Calculated properties

| formula | space group | theory | atomic volume [Å³ per atom] |
|---|---|---|---|
| ordered CdS0.875Se0.125 | P3m1, no. 156 | SevenNet-l3i5 (machine-learned potential) | 26.7 |
| ordered GeS1.5Se0.5 | P3m1, no. 156 | PBE+D3(BJ) | 20.0 |